Computed values

Q: What does r2SCAN meta-GGA give for Mg4AuSn3 (space group P4/mmm)?
A: The Mg–Au nearest-neighbor distance is 2.82 Å and the Mg–Sn nearest-neighbor distance is 3.18 Å.

Task: estimate the r2SCAN meta-GGA result for YNbFe2 (space group P4/mmm).
Answer: nearest-neighbour spacing d(Fe–Fe) 2.54 Å, Nb–Fe nearest-neighbor distance 2.65 Å and Y–Fe nearest-neighbor distance 3.10 Å

Task: estimate the r2SCAN meta-GGA result for PtCu5 (space group Cmmm).
Answer: nearest-neighbour spacing d(Cu–Cu) 2.51 Å and Pt–Cu nearest-neighbor distance 2.60 Å

Task: estimate the r2SCAN meta-GGA result for Sr2OsO6 (space group P21/c).
Answer: Os–O nearest-neighbor distance 1.83 Å and Sr–O nearest-neighbor distance 2.48 Å

Q: What does r²SCAN+rVV10 give for C22H32N6O6 (space group P-1)?
A: The H–N nearest-neighbor distance is 1.02 Å, the H–O nearest-neighbor distance is 1.04 Å, the C–H nearest-neighbor distance is 1.08 Å, the C–O nearest-neighbor distance is 1.23 Å, the C–N nearest-neighbor distance is 1.33 Å and the nearest-neighbour spacing d(C–C) is 1.39 Å.

Q: What does r2SCAN meta-GGA give for LiBa3Tc2O9 (space group P-3m1)?
A: The Tc–O nearest-neighbor distance is 1.86 Å, the Li–O nearest-neighbor distance is 2.17 Å and the Ba–O nearest-neighbor distance is 2.83 Å.

Task: estimate the r2SCAN meta-GGA result for Tl2BiW3O12 (space group R-3m).
Answer: W–O nearest-neighbor distance 1.90 Å, Bi–O nearest-neighbor distance 2.23 Å and Tl–O nearest-neighbor distance 2.78 Å

Task: estimate the r2SCAN meta-GGA result for SrCaNBr (space group R3m).
Answer: Ca–N nearest-neighbor distance 2.50 Å, Sr–N nearest-neighbor distance 2.59 Å and Ca–Br nearest-neighbor distance 3.10 Å

Task: estimate the r2SCAN meta-GGA result for Na2TlGdO4 (space group Fmmm).
Answer: Gd–O nearest-neighbor distance 2.25 Å, Tl–O nearest-neighbor distance 2.27 Å and Na–O nearest-neighbor distance 2.43 Å

Task: estimate the r2SCAN meta-GGA result for K2LiBP2O8 (space group P21/c).
Answer: B–O nearest-neighbor distance 1.46 Å, P–O nearest-neighbor distance 1.50 Å, Li–O nearest-neighbor distance 1.91 Å and K–O nearest-neighbor distance 2.57 Å

Task: estimate the r²SCAN+rVV10 result for Cs3TlCu2Br8 (space group P-3m1).
Answer: Cu–Br nearest-neighbor distance 2.29 Å, Tl–Br nearest-neighbor distance 2.87 Å and Cs–Br nearest-neighbor distance 3.42 Å

Task: estimate the r2SCAN meta-GGA result for RaBe2N2 (space group I4/mcm).
Answer: Be–N nearest-neighbor distance 1.65 Å and Ra–N nearest-neighbor distance 3.06 Å

Q: What does r2SCAN meta-GGA give for Sc2Cu3Ag (space group P4mm)?
A: The Sc–Cu nearest-neighbor distance is 2.67 Å and the Cu–Ag nearest-neighbor distance is 2.75 Å.

Q: What does r2SCAN meta-GGA give for KTl2In3F12 (space group R-3m)?
A: The In–F nearest-neighbor distance is 2.02 Å, the Tl–F nearest-neighbor distance is 2.54 Å and the K–F nearest-neighbor distance is 2.86 Å.

Q: What does r²SCAN+rVV10 give for C4H10Cl4HfSe2 (space group P21)?
A: The C–H nearest-neighbor distance is 1.09 Å, the C–Se nearest-neighbor distance is 1.95 Å and the Hf–Cl nearest-neighbor distance is 2.36 Å.

Q: What does r2SCAN meta-GGA give for Cs2LiRh3F12 (space group R-3m)?
A: The Rh–F nearest-neighbor distance is 1.96 Å, the Li–F nearest-neighbor distance is 2.02 Å and the Cs–F nearest-neighbor distance is 3.05 Å.

Q: What does r2SCAN meta-GGA give for Y2Pt3Si (space group R-3m)?
A: The Pt–Si nearest-neighbor distance is 2.60 Å and the Y–Pt nearest-neighbor distance is 3.02 Å.

Q: What does r2SCAN meta-GGA give for K14In4O13 (space group P21/c)?
A: The In–O nearest-neighbor distance is 2.03 Å and the K–O nearest-neighbor distance is 2.54 Å.

Q: What does r2SCAN meta-GGA give for HfCoPtIn (space group F-43m)?
A: The Co–In nearest-neighbor distance is 2.79 Å, the Hf–Co nearest-neighbor distance is 2.79 Å and the Hf–Pt nearest-neighbor distance is 2.79 Å.

Task: estimate the r²SCAN+U result for A-site-ordered perovskite YCu3Mn4O12 (space group Im-3).
Answer: Mn–O nearest-neighbor distance 1.92 Å, Cu–O nearest-neighbor distance 1.95 Å and Y–O nearest-neighbor distance 2.52 Å

Q: What does r2SCAN meta-GGA give for Rb2NaRhH6 (space group P-3m1)?
A: The Rh–H nearest-neighbor distance is 1.67 Å, the Na–H nearest-neighbor distance is 2.30 Å and the Rb–H nearest-neighbor distance is 2.88 Å.

Task: estimate the r2SCAN meta-GGA result for MgPd5Au2 (space group Pbam).
Answer: Mg–Pd nearest-neighbor distance 2.78 Å and Pd–Au nearest-neighbor distance 2.79 Å

Task: estimate the r²SCAN+U+rVV10 result for RbNiRhCl6 (space group P312).
Answer: Rh–Cl nearest-neighbor distance 2.35 Å, Ni–Cl nearest-neighbor distance 2.40 Å and Rb–Cl nearest-neighbor distance 3.23 Å

Task: estimate the r²SCAN+rVV10 result for KCu2Cl4 (space group Fddd).
Answer: Cu–Cl nearest-neighbor distance 2.33 Å and K–Cl nearest-neighbor distance 3.00 Å